| formula | symmetry | system | method | remark | result | expt. |
|---|---|---|---|---|---|---|
| F8 Hf1 Mn1 | P42/mmc, No. 131 | - | r²SCAN | - | mass loss as F2 in the first decomposition step 4.9 % | - |
| Mn1 Mo1(210) surface | Fd-3m, No. 227 | - | GGA-PBEsol | - | work function φ 4.32 eV | - |
| TaSe5 | P21 | no spin | r2SCAN+rVV10 | - | mass density 5.98 g/cc; E_coh 4.07 eV per atom; DOS(E_F) 0.352 per eV per atom | - |
| Mn2CuBe7Al2 | R-3m | - | r²SCAN | - | rigidity modulus 117 GPa; elastic modulus 264 GPa | - |
| Fe17Ti6O32 | P1 | - | r2SCAN+U | - | mass density 4.68 g/cc; E_compound − E_competing phases 62 meV atom⁻¹ | - |
| B1 Cu1 O2 | I-42d, No. 122 | - | HSE | - | formation enthalpy -1.59 eV per atom | - |
| O4 Sn2 Zr1 | P21/c, No. 14 | - | r2SCAN+rVV10 | - | rigidity modulus 33 GPa; elastic modulus 79 GPa | - |
| C1 N1 Pt2 Ti6 | R-3, No. 148 | - | r²SCAN | - | atomic volume 13.9 Å³ per atom | - |
| LaMg3N3 | Pc | - | r²SCAN | - | computed minimum direct energy gap 1.22 eV | - |
| Al1 O4 P1 | P-6m2, No. 187 | - | DD-RSH-CAM | - | computed band-gap energy 6.44 eV | Al1 O4 P1 (phase not stated): optical gap 8.1 eV |
| F2 N1 Nb1 | Pbca, No. 61 | - | r2SCAN+rVV10 | - | mass density 5.10 g/cc; E_compound − E_competing phases 1 meV atom⁻¹; E_coh 5.81 eV per atom | - |
| Ge1 Mn3 Ti2 | P63/mmc, No. 194 | - | r²SCAN | the magnetic order is undecided | magnetization M 0.18 μ_B/atom | - |
| Al2 O6 W1 | P321, No. 150 | - | HSE | - | computed band-gap energy 4.05 eV | - |
| Au5 La3 Si2 | P-6m2, No. 187 | spin polarization neglected | r²SCAN | - | computed band-gap energy 0.00 eV | - |
| Al7 Cr1 Ti24 | P-6m2, No. 187 | - | r²SCAN | - | site magnetic moment (max.) 3.07 Bohr magnetons; saturation magnetisation μ_0M_s 0.00 T; absolute spin polarisation at the Fermi level 0.00 %; magnetic energy difference ΔE = E_other − E_FM (lowest-energy other order) -11 meV per magnetic atom | - |
| ordered GaAs0.6P0.4 | Imm2, No. 44 | As_Ga defect | the study of a defect (r2SCAN, against HSE06's band edges) | - | E_form (mid-gap Fermi level, growth conditions favoring the defect) 1.74 eV | - |
| Cu1 Si1 Te3 Tl1 | P2221, No. 17 | - | r2SCAN+rVV10 | - | bulk elastic modulus 41 GPa | - |
| Cl4 Cu3 Te4 | Cmce, No. 64 | - | optB86b-vdW | - | magnetization M 0.00 μ_B/atom | - |
| Au2 Ta3 | I4/mmm, No. 139 | spin polarization neglected | r²SCAN | - | atomic volume 17.6 Å³ per atom | - |
| Gd2SnO5 | P21/c | - | r2SCAN+rVV10 | - | formation enthalpy -3.10 eV per atom | - |
| Mn3 Sc1 Si1 | C2/m, No. 12 | - | r²SCAN | - | formation enthalpy -0.28 eV per atom | - |
| Cs2 Ni1 O3 | Cmcm, No. 63 | - | r²SCAN | - | atomic volume 22.1 Å³ per atom | - |
| 2H-SnS2 | P-3m1 | - | derived from the RPA on formation and cohesion (on r2SCAN's orbitals) | - | RPA-calculated energy of formation per atom of sulfur -0.82 eV | - |
| O5 Si1 Sn1 Zn1 | P1, No. 1 | - | r2SCAN+rVV10 | - | mass density 5.44 g/cc; E_compound − E_competing phases 54 meV atom⁻¹; E_coh 5.28 eV per atom | - |